Computed values

GGA-PBEsol gives CeY2In3 in P4/mmm, no. 123 an a-axis lattice constant of 3.415 angstrom, a c-axis length of 13.13 angstrom, a mass per unit volume of 7.181 g/cm3 and a mean nearest-neighbour (NN) spacing of 3.246 angstrom.

GGA-PBEsol predicts that Hf2CrIr in P4/mmm has a frequency of the lowest Γ-point optical mode (negative values denote imaginary frequencies) of 97.08 cm⁻¹.